First-principles data

r²SCAN run on indium zinc oxide (amorphous, 2 In per 1 Zn), O atom (bonded to 3 In and 1 Zn; 3.88 Å from the defect) at an O vacancy (charge +2; the missing O was bonded to 2 In and 1 Zn; nearest metals In at 2.1 Å, Zn at 2.4 Å, In at 3.0 Å, Zn at 3.0 Å and In at 3.2 Å) (remark: such values missed their lab check; a learned potential made the glass; includes a lasting rearrangement of the glass) finished: C_Q (e²qQ/h) of ¹⁷O = 1.84 MHz, quadrupolar asymmetry parameter η_Q = 0.70
r²SCAN run on single Cr atom inserted into an amorphous SiN:H network with 20 at.% H, cell average, taking the minimum-energy configuration from each cell (remark: not checked against measurements; the glass is a bond-switching model; the guest binds to a flaw of the glass in some cells; inside a band) finished: charge-state transition level (3+/2+) referenced to the VBM = -0.19 eV